Computed values

Compound & Symmetry & System & Functional & Remark & Energy of formation [eV] & measured \\
\hline
theta-Al$_{2}$O$_{3}$ & - & neutral V$_{\mathrm{Al}}$ (6-fold site), in the aluminum-rich limit, using a cell of 30 atoms & PBE & - & 12.18 & - \\
rhombohedral lithium tantalum niobium oxide Li$_{2}$TaNbO$_{6}$ & R3 & neutral V$_{\mathrm{Nb}}$, 40 atoms per supercell, pure elements as reference & BLYP & doubtful: it includes the strain energy of another functional's geometry & 16.95 & - \\
tetragonal ScSi$_{2}$TaO$_{8}$ & I$\bar{4}$m2 & neutral V$_{\mathrm{O}}$ (site 2 of 2), 36 atoms per supercell, pure elements as reference & rSCAN & doubtful: it includes the strain energy of another functional's geometry & 5.93 & - \\
tetragonal ordered Sn$_{0.5}$Si$_{0.5}$O$_{2}$ & I4$_{1}$/amd & neutral V$_{\mathrm{Si}}$, 36 atoms per supercell, pure elements as reference & r2SCAN & doubtful: it includes the strain energy of another functional's geometry & 14.53 & - \\
fluorite-type Al$_{2}$Cu & Fm$\bar{3}$m & neutral V$_{\mathrm{Al}}$, in the aluminum-rich limit, using a cell of 24 atoms & PBEsol+D3(BJ) & doubtful: it includes the strain energy of another functional's geometry & 2.45 & - \\
orthorhombic zirconium titanium oxide ZrTi$_{2}$O & Cmmm & neutral V$_{\mathrm{Zr}}$ (4-fold site), 32 atoms per supercell, pure elements as reference & PBE & - & 3.02 & - \\
diamond-cubic Ge & - & neutral V$_{\mathrm{Ge}}$, 32 atoms per supercell, pure elements as reference & PBEsol & - & 2.50 & Ge (Fd-3m): vacancy formation energy 2 eV (from quenched-in acceptor attributed to vacancy, quenching) \\
B20 AuBe & - & neutral Be$_{\mathrm{Au}}$, in the beryllium-rich limit, using a cell of 32 atoms & r2SCAN & doubtful & 0.36 & - \\
cubic MgAg$_{2}$Al intermetallic & Fm$\bar{3}$m & neutral V$_{\mathrm{Ag}}$, 32 atoms per supercell, pure elements as reference & MACE-MPA-0 (machine-learned potential) & - & 0.58 & - \\
tetragonal ordered ZnS$_{0.5}$Se$_{0.5}$ & P$\bar{4}$m2 & neutral Zn$_{\mathrm{i}}$, 32 atoms per supercell, pure elements as reference & r2SCAN & - & 3.62 & - \\
orthorhombic lead hafnium titanium oxide Pb$_{2}$HfTiO$_{6}$ & Pmm2 & neutral Ti$_{\mathrm{Pb}}$, 30 atoms per supercell, pure elements as reference & PBEsol & - & -1.17 & - \\
tetragonal Hf$_{4}$CN$_{2}$ & I$\bar{4}$m2 & neutral V$_{\mathrm{N}}$ (site 1 of 2), 35 atoms per supercell, pure elements as reference & r2SCAN & doubtful & 3.41 & - \\
cubic tin lead selenide SnPb$_{3}$Se$_{4}$ & Pm$\bar{3}$m & neutral V$_{\mathrm{Sn}}$, 32 atoms per supercell, pure elements as reference & PET-OMAD-S (machine-learned potential) & - & 1.21 & - \\
GeSi7 & R3 & neutral Si-on-Ge antisite, 32-atom cell, Si-rich & PBE & - & 1.27 & - \\
orthorhombic Ti$_{4}$TaNb$_{2}$Al$_{9}$ intermetallic & Pmmm & neutral Al$_{\mathrm{Ti}}$ (site 2 of 4), 32 atoms per supercell, pure elements as reference & LDA & - & 0.21 & - \\
InAlS3 & R3c & neutral H interstitial, 30-atom cell, from the pure elements & r2SCAN & - & 1.75 & - \\